Calculated properties

compound  symmetry  case  theory  remark  result
K3Pt2O4  Cmcm, no. 63  -  r²SCAN+SOC  -  density of states within about 0.4 eV of the Fermi energy 0.390 states/eV per atom
MgPt2Al (1 0 0) surface  I4/mmm, no. 139  t_film = 4.1 Å  PBEsol  -  computed band gap 0.00 eV
NaF3  R-3m  Cl substituting for F (4-fold site), 1 in 24  WC  -  substitutional energy 0.77 eV
BaMn2Sn2  I4/mmm, no. 139  -  r²SCAN  -  density of states within about 0.4 eV of the Fermi energy 0.303 states/eV per atom; maximum site-projected spin moment 4.261 μB
ordered Ta0.5Nb0.5W  F-43m, no. 216  -  MS0  -  density of states within about 0.4 eV of the Fermi energy 0.690 states/eV per atom
NaCuF3  Pnma  -  HSE06  -  mean atomic volume 12.0 Å³/atom
Fe5Ni  -  (010) film, roughly 15 Å in thickness, a {110} face of the cubic parent, outermost iron substituted with manganese  PBEsol  doubtful  average nearest-neighbor distance 2.393 Å; height difference Δz between the highest and lowest atoms 13.43 Å; nearest-neighbour separation between a substitutional atom and the host film 2.394 Å
K3NbO2S2 (1 1 0) surface  Fmm2, no. 42  t_film = 17.2 Å  HISS  -  ionization energy 6.36 eV
BiSb5Se9  P31m, no. 157  -  rev-vdW-DF2  -  mean atomic volume 28.2 Å³/atom
BaFe2B2O7  R32, no. 155  S_O (2-fold site), on 1 of 28 sublattice sites  r²SCAN  not the ground state  a 5.128 Å; lattice constant c 25.73 Å; mean distance between the dopant and its 2 nearest neighbours 2.224 Å; per-atom volume change ΔV/V0 -0.402 %
Lu2MoWN6  R3  -  SevenNet-0 (machine-learned potential)  -  E_form -0.98 eV/atom
Pd4Au3Sn (1 0 0) surface  I4/mmm, no. 139  t_film = 4.2 Å  HSE12s  doubtful: it includes the strain energy of another functional's geometry  surface energy 1.12 J/m^2
Ag9Cu3Sn4  Pm, no. 6  Ge_Sn (site 4 of 4), on 1 of 8 sublattice sites  WC  doubtful: it includes the strain energy of another functional's geometry  substitutional energy 0.42 eV
Hf2SnS5Se  Cm, no. 8  sheet, 2-layer slab  mTASK  -  computed band gap 1.62 eV
In7NAs6  R3m, no. 160  V_In^{0} (site 2 of 7), 42-atom cell, chemical potentials of the pure elements  r²SCAN+D3(BJ)  doubtful: it includes the strain energy of another functional's geometry  ΔEf 2.29 eV
LaMnSiN  P4/nmm, no. 129  -  r²SCAN  -  a 3.835 Å; lattice constant c 8.676 Å
In5AlAs3Sb3  Pm, no. 6  -  LDA  -  computed electronic gap between occupied and empty levels 0.073 eV
Pb6SSe2Te3  P1, no. 1  Bi_Te (site 2 of 3), on 1 of 6 sublattice sites  optB88-vdW  doubtful: it includes the strain energy of another functional's geometry  substitutional energy 1.56 eV
ordered BaPt2As0.5P0.5  F222, no. 22  -  HSE06  -  computed band gap 0.00 eV
Pu2Pt  Pnma, no. 62  -  HSE06  -  magnetic moment per atom 3.83 μ_B/atom
RbNaZnS2 (0 0 1) surface  C2/c, no. 15  t_film = 10.6 Å  MS1  -  ionization energy 4.53 eV
ordered Mg0.875Zn0.125O  P4/mmm, no. 123  Ag_Mg (site 4 of 4), on 1 of 28 sublattice sites  HSE03  -  computed widest gap in the density of states around EF 2.518 eV; computed electronic gap between occupied and empty levels 1.476 eV; total spin magnetic moment of the cell 1 μB; maximum site-projected spin moment 0.463 μB
Hf3Zr2V3N8  R3m  O substituting for N (site 5 of 8), 4.17% O  PBEsol  doubtful  a 3.118 Å; lattice constant c 59.77 Å; mean distance between the dopant and its 6 nearest neighbours 2.333 Å; per-atom volume change ΔV/V0 0.414 %
Ca6NiSb2  P-62m  (10-10) surface, 14.2 Å film  r²SCAN  -  computed band gap 0.00 eV